DFT results

r²SCAN+rVV10 and r²SCAN gives BaHI (barium hydride iodide) (space group P4/nmm) a mean longitudinal polar phonon of 35 meV.